{"formula": "In", "sg": "#221", "xc": "DFT-PBEsol", "density of states within about 0.2 eV of the Fermi level [states/eV per atom]": 0.531, "mean Fermi velocity [10⁵ m/s]": 13.70}
{"formula": "LaPt5", "sg": "#191", "case": "(0001)-plane biaxial strain: +1.5%", "xc": "DFT-PBEsol", "remark": "doubtful", "density of states within about 0.2 eV of the Fermi level [states/eV per atom]": 0.650}
{"formula": "Cu3PAs", "sg": "P-6m2", "xc": "revTPSS", "density of states within about 0.2 eV of the Fermi level [states/eV per atom]": 0.758}
{"formula": "MoPtNi", "sg": "Imm2", "case": "-1% uniaxial strain along [001]", "xc": "DFT-PBE", "density of states within about 0.2 eV of the Fermi level [states/eV per atom]": 0.678, "mean Fermi velocity [10⁵ m/s]": 4.284}
{"formula": "C2Ge2PbSi3", "sg": "#156", "xc": "r2SCAN+rVV10", "remark": "doubtful", "density of states within about 0.2 eV of the Fermi level [states/eV per atom]": 0.147}
{"formula": "AuPdSn8", "sg": "#21", "case": "(001)-plane biaxial strain: +0.75%", "xc": "WC", "remark": "doubtful", "density of states within about 0.2 eV of the Fermi level [states/eV per atom]": 0.424}
{"formula": "Nb", "sg": "#225", "xc": "DFT (r2SCAN)", "density of states within about 0.2 eV of the Fermi level [states/eV per atom]": 1.359, "mean Fermi velocity [10⁵ m/s]": 5.256}
{"formula": "AgNa2Sn", "sg": "#194", "case": "under uniaxial strain of +2.25% in the [0001] direction", "xc": "DFT-PBE", "density of states within about 0.2 eV of the Fermi level [states/eV per atom]": 0.541, "energy relative to the unstrained cell [meV/atom]": 0.784, "uniaxial stress, positive in tension [GPa]": 0.532}
{"formula": "Mo3Mn3IrPt", "sg": "Pm", "xc": "DFT (LDA)", "density of states within about 0.2 eV of the Fermi level [states/eV per atom]": 1.173}
{"formula": "ZnSb", "sg": "P6/mmm", "xc": "DFT (r2SCAN)", "remark": "doubtful", "density of states within about 0.2 eV of the Fermi level [states/eV per atom]": 0.567, "mean Fermi velocity [10⁵ m/s]": 11.04}
{"formula": "Co2Ni2PdPt3", "sg": "#25", "case": "(100)-plane biaxial strain: -2%", "xc": "DFT-PBE", "density of states within about 0.2 eV of the Fermi level [states/eV per atom]": 1.433, "spin polarisation near the Fermi level [%]": -66.49, "largest spin moment on one atom [μB]": 1.925, "energy relative to the unstrained cell [meV/atom]": 9.231, "mean in-plane stress, positive in tension [GPa]": -5.560}
{"formula": "IrMoRu5W", "sg": "#38", "case": "+3.6% shear deformation between [100] and [001]", "xc": "DFT (r2SCAN)", "density of states within about 0.2 eV of the Fermi level [states/eV per atom]": 0.811, "energy relative to the unstrained cell [meV/atom]": 10.80, "shear stress [GPa]": 6.706}
{"formula": "C5W4Zr", "sg": "#187", "case": "cell parameters taken from NbW4C5", "xc": "DFT (LDA)", "density of states within about 0.2 eV of the Fermi level [states/eV per atom]": 0.339}
{"formula": "FeMnO6Sr2", "sg": "#123", "case": "(001)-plane biaxial strain: +1.5%", "xc": "r2SCAN+rVV10", "remark": "doubtful", "density of states within about 0.2 eV of the Fermi level [states/eV per atom]": 0.100, "spin polarisation near the Fermi level [%]": 57.53}
{"formula": "Nb2TiC3", "sg": "P-3m1", "xc": "DFT (r2SCAN)", "density of states within about 0.2 eV of the Fermi level [states/eV per atom]": 0.324}
{"formula": "NiAs-type MoN", "xc": "DFT-PBE", "density of states within about 0.2 eV of the Fermi level [states/eV per atom]": 0.466, "mean Fermi velocity [10⁵ m/s]": 6.965}